| Crystal | Space group | System | Method | Result | lab value |
|---|---|---|---|---|---|
| L12 Ni3Fe | Pm-3m | +1.5% biaxial strain in the (111) plane | GGA-PBEsol | net moment 1.19 μB/atom | unstrained Ni3Fe (Cu3Au type, Pm-3m): saturation moment per atom 1.2 μB (ordered, approximate) |
| MoSi$_{2}$W$_{2}$ | P4/mbm | - | r2SCAN+SOC | volume 14.3 Å³/atom | - |